Simulation summary

compound	symmetry	theory	result
Pb15TiO17	Pmm2, #25	r2SCAN+rVV10	m_e*[100] 0.33 m_0; effective electron mass in the c direction 0.43 m_0; electron mass parallel to the b-axis 8.5 m_0
Cs2K3OsO6	C2/m, #12	r2SCAN	electron effective mass along a direction 4° from [100] 2.8 m_0; m_e* (4° from c*) 9.4 m_0; electron mass parallel to the b-axis 20 m_0
Ba3Sb2O8	R-3m, #166	r2SCAN	m_e* in the ab plane 0.48 m_0; effective electron mass in the c direction 0.40 m_0
FrLiCm2O4	Cmcm	r2SCAN	m_e*[100] 0.40 m_0; effective electron mass in the c direction 1.2 m_0; electron mass parallel to the b-axis 1.5 m_0
Rb3Na2Cl3F2	I4/mmm	r2SCAN+rVV10	m_e* in the ab plane 0.51 m_0; effective electron mass in the c direction 0.42 m_0
SrGa2GeO6	C2/c, #15	r2SCAN	effective mass of electrons at an angle of 6° to the crystallographic c axis 0.34 m_0; electron effective mass perpendicular to that direction 0.41 m_0
C12H14N4O2	P21/c	r2SCAN+rVV10	electron mass parallel to the b-axis 2.8 m_0; m_e* (8° from a*) 3.7 m_0; effective mass of electrons at an angle of 8° to the crystallographic c axis 5.9 m_0
CuCo(SO4)2	P2_1/c, #14	r2SCAN+U	effective mass of electrons at an angle of 2° to the crystallographic c axis 5.5 m_0; electron mass parallel to the b-axis 9.6 m_0
CsSnI3	P4/mbm	r2SCAN+rVV10	m_e* in the ab plane 0.95 m_0; effective electron mass in the c direction 0.049 m_0
beta-iron tetraphosphide	C2/c, #15	r2SCAN	m_e* (5° from a*) 0.77 m_0; electron mass parallel to the b-axis 1.0 m_0; effective mass of electrons at an angle of 5° to the crystallographic c axis 1.2 m_0
K2SmMoO4(PO4)	Ibca, #73	r2SCAN	m_e*[100] 3.2 m_0; effective electron mass in the c direction 9.5 m_0; electron mass parallel to the b-axis 30 m_0
Ba3MgW2O9	C2	r2SCAN+U	electron mass parallel to the b-axis 0.59 m_0; electron effective mass m_e* at 19° to [101] 3.1 m_0
BaSrCa2S4	Imma	r2SCAN+rVV10	effective electron mass in the c direction 0.48 m_0; m_e*[100] 0.48 m_0; electron mass parallel to the b-axis 0.49 m_0
CsAmMo2O8	Pccm, #49	r2SCAN	m_e*[100] 3.4 m_0; effective electron mass in the c direction 20 m_0
C13H12O6	P2_1, #4	r2SCAN+rVV10	electron mass parallel to the b-axis 10 m_0; m_e*[100] 18 m_0
CsRbYb2P2	P4mm	r2SCAN+rVV10	m_e* in the ab plane 0.44 m_0; effective electron mass in the c direction 0.72 m_0